Simulation summary

formula & symmetry & system & functional & remark & result \\
\hline
Al$_6$CuPt & Pmmm & platinum-site gold (AuPt), 16.7% Au substitution & OFR2 & - & density of states N(E) averaged over approximately E$_F$ ± 0.4 eV 0.337 states/eV per atom \\
YNbAsO & P4/nmm & neutral Nb vacancy, 32-atom cell & PBEsol & - & density of states N(E) averaged over approximately E$_F$ ± 0.4 eV 0.355 states/eV per atom \\
Fe$_2$BaSe$_4$ & I4/m & - & TM & not the ground state; doubtful & density of states N(E) averaged over approximately E$_F$ ± 0.4 eV 0.863 states/eV per atom \\
Pd$_2$Pt$_9$Co & P4/mmm & cobalt-site nickel (NiCo), 1 of 4 replaced & vdW-DF2 & not the ground state & density of states N(E) averaged over approximately E$_F$ ± 0.4 eV 1.436 states/eV per atom; spin polarization near E$_F$ -12.37 %; maximum atom-resolved spin moment 1.934 μ_B \\
GaHf$_4$GeC$_2$ & P$\bar{6}$m2 & carbon-site silicon (SiC), 1 of 8 replaced & HSE06 & - & density of states N(E) averaged over approximately E$_F$ ± 0.4 eV 0.283 states/eV per atom \\
Cu$_2$Rh$_3$Y & P6/mmm & - & r²SCAN+rVV10 & - & density of states N(E) averaged over approximately E$_F$ ± 0.4 eV 0.867 states/eV per atom \\
Ga$_7$Ni$_3$ & Im$\bar{3}$m & neutral native nickel interstitial (Ni$_{i}$), 40-atom simulation cell & LDA & - & density of states N(E) averaged over approximately E$_F$ ± 0.4 eV 0.286 states/eV per atom \\
Ga$_2$TaTi$_3$C$_2$ & P3m1 & carbon-site silicon (SiC) (next to 6 Ti), 1 of 8 replaced & HSE06 & - & density of states N(E) averaged over approximately E$_F$ ± 0.4 eV 0.276 states/eV per atom \\